Calculated properties

Si(100)-2×1 fully covered by F-Si-Si-F dimers, one impact of a neutral 15 eV Ar atom, incident along the normal, aimed at a point 0.1 Å from the highest atom, which is F, on a line that passes 0.11 Å from F 1.5 Å above the top and 0.60 Å from Si at the top, slab at 0 K, depths below the host's highest atom, negative above it by r2SCAN molecular dynamics (remark: the total energy wasn't well conserved; one trajectory, not a mean) => ΔPE at 441.6 fs 7.60 eV, ΔPE at 525.6 fs 6.81 eV
pristine W(100), one impact of a neutral 15 eV He atom, incidence along the surface normal, impact parameters of 1.86 Å and 1.99 Å with respect to two first-layer W atoms, surface temperature 0 K, depth counted downward from the top host atom by r2SCAN molecular dynamics (remark: one trajectory, not a mean) => ΔPE at 58.9 fs 2.38 eV, ΔPE at 101.2 fs 2.23 eV
pristine Pt(111), one impact of a neutral 6.8 eV Xe atom, polar angle of incidence 45°, impact parameters of 1.31 Å and 1.61 Å with respect to two first-layer Pt atoms, surface temperature 0 K, depth counted downward from the top host atom by r2SCAN molecular dynamics (remark: one trajectory, not a mean) => ΔPE at 392.3 fs 0.81 eV